Within r2SCAN+rVV10 and r2SCAN, rhombohedral CdAlSbTe in R3m, no. 160 is found to have an effective LO phonon energy ħω_LO of 25 meV.
orthorhombic Au2SnS3 in Cmc21, no. 36 was studied in HSE06 + SOC, where its thermoelectric power of the undoped crystal at 900 K equals -169 μV K⁻¹.
tetragonal HfVSi in P4/nmm, no. 129 was studied in r2SCAN, where its ħω_max equals 49 meV.
Within r2SCAN, cubic NdPd3S4 in Pm-3n, no. 223 (remark: without LO-TO splitting) is found to have a highest-frequency Γ mode without LO–TO splitting of 353 cm^-1.